When FeRuBi2O6 (R3, rhombohedral) ((11-20)-plane biaxial strain: -3%, cell clamped out of plane) is calculated with DFT (PBE), the computed band gap is 0.00 eV.
We ran HSE06 hybrid DFT on InGa2As3 (P63mc) and found that its computed band gap is 0.40 eV.
When NiCo2RuSi8 (Cm, monoclinic) (shear strain of +1.5% between the [010] and [001] directions) is calculated with r²SCAN+rVV10, the computed band gap is 0.00 eV.
We ran PBEsol+SOC on bcc Sr (biaxially strained by +0.8% in the (001) plane) and found that its computed band gap is 0.00 eV. Experimentally, unstrained Sr (fcc, Fm-3m) has a band gap of 0 eV (a metal, no gap).
When Nb3Ta2TiN6 (Cm, monoclinic) (shear strain of +2.25% between the [001] and [010] directions) is calculated with WC, the computed band gap is 0.00 eV.
We ran GW (G0W0@PBE) on ReO3-type AlF3 (biaxially strained by +2% in the (001) plane) and found that its computed band gap is 12.10 eV. Measurements on unstrained AlF3 (R-3c) find a band gap of 11.0 eV (approximate value).
We ran DFT-LDA on AlB4N3As2 (Cm) (at 3 GPa) (remark: doubtful: the gap is so narrow that the bands may be crossed or inverted) and found that its computed band gap is 0.08 eV.
When ordered Ga0.75Al0.25As (Cm, monoclinic) (biaxially strained by -1.5% in the (010) plane) is calculated with HSE06@PBE, the computed band gap is 1.41 eV. Experimentally, Ga0.75Al0.25As (alloy, F-43m) has a band gap of 1.81 eV (film, 300 K, direct, reflectivity).
We ran HSE06@PBE on NbBiCa2O6 (I4/m, tetragonal) and found that its computed band gap is 3.36 eV.
We ran HSE03 on In2GeSiO7 (Cm, monoclinic) and found that its computed band gap is 4.02 eV.
We ran DFT (PBEsol) on TaTiSi4 (Amm2, orthorhombic) (biaxially strained by +1.5% in the (001) plane) and found that its computed band gap is 0.00 eV.
When Ga3NPSb (P3m1, trigonal) is calculated with WC, the computed band gap is 0.00 eV.
When ordered KTa0.5Nb0.5O3 (P4/mmm, tetragonal) (under 5 GPa) is calculated with DFT-LDA, the computed band gap is 1.53 eV. When KTa0.5Nb0.5O3 (alloy) at ambient pressure is measured, the band gap is 3.6 eV.
We ran HSE06@PBE on InAgSr2O4 (P4/mmm, tetragonal) (cell parameters taken from Ba2AgInO4) and found that its computed band gap is 2.41 eV.
We ran HSE06@PBE on ordered CsCdCl1.5Br1.5 (Pmm2, orthorhombic) and found that its computed band gap is 2.17 eV.
When NbTiSr2O6 (P4/mmm, tetragonal) (shear strain of +2.25% between the [110] and [001] directions) is calculated with DFT (PBE), the computed band gap is 0.00 eV.
When a two-dimensional (2D) nanosheet of Ge2CO2 (isotropic in-plane strain of +1.5%) is calculated with PBE0@PBE, the computed band gap is 3.82 eV.
When InAlO3 (P63/mmc) is calculated with LAK, the computed band gap is 3.16 eV.
When pyrite-type ZnSe2 is calculated with revPBE+D3(BJ), the computed band gap is 0.80 eV.
We ran rev-vdW-DF2 on ordered W0.25Mo0.75O3 (Pm, monoclinic) ((001)-plane biaxial strain: +2.4%, cell clamped out of plane) and found that its computed band gap is 1.74 eV.
When Al5InN3As3 (P3m1, trigonal) is calculated with RPBE+D3, the computed band gap is 0.00 eV.
We ran HSE06@PBE on Li2TaNbO6 (R3) (+1.2% uniaxial strain along [0001]) and found that its computed band gap is 5.45 eV.
When ordered AlP0.5Sb0.5 (R3m, rhombohedral) is calculated with HSE06 hybrid DFT, the computed band gap is 0.95 eV.
We ran DFT (PBE) on GeSi5 (P3m1) (+2% biaxial strain in the (0001) plane) and found that its computed band gap is 0.35 eV.